Simulation summary

1. NiZn3 (space group I4/mmm, no. 139): DFT (r2SCAN) formation energy from the elements -0.17 eV atom⁻¹
2. Ni3Sn2Sb (space group Cmcm, no. 63): RPBE (remark: −0.06 eV and −0.45 eV on other faces) DFT-RPBE adsorption energy E_ads of H -0.38 eV
3. TaNi2Se2S (space group P21/m, no. 11): r2SCAN+rVV10 elastic shear modulus 25 GPa, Young's modulus 63 GPa
4. Sc2TiN (space group Immm): r2SCAN+rVV10 formation energy from the elements -1.07 eV atom⁻¹
5. Sr2TiPt7As3 (space group I-4m2, no. 119): DFT (r2SCAN) elastic shear modulus 45 GPa, Young's modulus 121 GPa
6. RuPS (space group P21/c, no. 14): a search for surface states (r2SCAN) calculated portion of the bandgap spanned by surface states 0.69 eV
7. SrAlGeH (space group P3m1, no. 156), (0001) surface: r2SCAN+rVV10 (remark: may be polar) E_surf 0.93 J/m^2
8. CdInAsS (space group Pmn21, no. 31), (122) surface: DFT (r2SCAN) E_surf 0.51 J/m^2
9. Ca3Hg (space group Pnma, no. 62): r2SCAN+rVV10 elastic shear modulus 11 GPa, Young's modulus 29 GPa
10. RuIn15Ga16Sb32 (space group C2, no. 5): r2SCAN+rVV10 (remark: the magnetic order is undecided) net magnetization 0.00 μ_B/atom
11. Ho5In2Te2 (space group Cmce, no. 64): DFT (r2SCAN) V/N 27.8 Å³ per atom
12. Li2CuP (space group P63/mmc, no. 194): DFT (r2SCAN) particle elongation (Gibbs–Wulff construction) 1, degree of flatness of the equilibrium particle shape 1.74, Wulff area fraction of the main facet family 43 %, surface energy weighted by Wulff facet area fractions 0.69 J/m^2, energy of formation for a particle 5 nanometres in size -0.556 eV atom⁻¹, Wulff shape sphericity Ψ 0.86
13. Y2Hf2N3 (space group R-3m), (0001) surface, sites: 2: RPA, on RPBE's structures RPA adsorption energy of CO -1.92 eV
14. Mo8Zn56N (space group F-43m, no. 216), spin polarization neglected: DFT (r2SCAN) calculated bandgap energy 0.00 eV
15. Sr16Ge15TaO48 (space group Fm-3m, no. 225): r2SCANh ρ_calc 6.42 g cm⁻³, energy relative to the most stable decomposition products 78 meV per atom
16. YSiSe3 (space group P21/c, no. 14), (010) surface: r2SCAN+rVV10 E_surf 0.56 J/m^2
17. PbLa2Se4 (space group I-42d, no. 122), (211) surface: r2SCAN+rVV10 E_surf 0.72 J/m^2
18. Ti5Bi (space group P21/m, no. 11), (10-1) surface: r2SCAN+rVV10 E_surf 1.60 J/m^2
19. Zr4Al3Ge (space group Pmm2, no. 25), (111) surface: DFT (r2SCAN) E_surf 1.72 J/m^2
20. Cu3Mo2O8(OH)2 (space group P-1, no. 2): r2SCAN+U calculated Eg (direct) 2.22 eV, calculated Eg (with SOC) 2.19 eV
21. Cu3Ta22S36 (space group Cm): DFT (r2SCAN) net magnetization 0.00 μ_B/atom
22. GaAlSb2 (space group R3m, no. 160): derived from HSE06, and from the study of doping limits (r2SCAN+rVV10, against HSE06's band edges) doping-limit window width 2.02 eV
23. Ag2CdSnTe2Se2 (space group P1): DFT (r2SCAN) formation energy from the elements -0.34 eV atom⁻¹
24. Al4Sb3As (space group P-43m, no. 215), Si dopant on an As site: a hydrogen-like model (on r2SCAN+rVV10's band mass) (remark: a hydrogen-like estimate) acceptor level position above Ev 0.06 eV, deepest defect level measured from the nearest band edge 0.06 eV
25. Ti3Si2 (space group P4/mbm, no. 127), (211) surface: the study of adsorption in BEEF-vdW (on RPBE's structures) Bayesian error estimate σ for the adsorption energy of hydrogen (BEEF-vdW) 0.07 eV
26. Bi3InO6 (space group Ia-3, no. 206), (100) surface: r2SCAN+rVV10 ionization potential (semilocal DFT) 4.21 eV, electron affinity Eea calculated with a semilocal XC functional 1.59 eV
27. ilmenite-type NaBiO3: r2SCAN+rVV10 elastic shear modulus 33 GPa, Young's modulus 87 GPa
28. MoSb2 (space group C2/m, no. 12): DFT (r2SCAN) elastic shear modulus 73 GPa, Young's modulus 180 GPa
29. UNiGa (space group P-62m, no. 189): DFT (r2SCAN) ρ_calc 11.70 g cm⁻³, energy relative to the most stable decomposition products -27 meV per atom, cohesive energy (E_coh) 4.72 eV atom⁻¹, electronic density of states at the Fermi level N(EF) 0.51 per eV per atom; vs measured: density 11.6 g/cm³ (300 K)
30. Ba5Y8Zn4O21 (space group I4/m, no. 87): DFT (r2SCAN) V/N 14.2 Å³ per atom
31. SrCa2Ag (space group Cmcm, no. 63), (041) surface: DFT (r2SCAN) E_surf 0.50 J/m^2
32. CaZr2Ir2 (space group P4/mbm, no. 127): DFT (r2SCAN) bulk elastic modulus 136 GPa